Calculated properties

crystal; functional; remark; result
a-Se0.5Sb0.25Sn0.15Ag0.1; DFT (r2SCAN); a learned potential made the glass; static dielectric constant ε0 36.0
a-Al0.56Y0.36Si0.08Ox; hybrid DFT (HSE06); a learned potential made the glass; calculated band gap (tail states included) 5.29 eV
amorphous Ge44Sb20Te30Se6; r²SCAN+rVV10; a learned potential made the glass; "volumetric mass density 5.526 g/cm^3; modulus of elasticity in tension 32.4 GPa; ⟨CN⟩ 3.15; average bond length d_avg 2.662 angstrom; formation energy E_f 0.0747 eV atom⁻¹"
a-Si0.5B0.45Ti0.05Ox; DFT (r2SCAN); a learned potential made the glass; static dielectric constant ε0 3.87